{"formula": "BaOsSbO₆", "sg": "P312, no. 149", "xc": "MS2", "net magnetization [μ_B/atom]": 0.33}
{"formula": "C₂H₄P₄", "sg": "Cc, no. 9", "xc": "r2SCAN+D3(BJ)", "formation energy from the elements [eV per atom]": 0.11}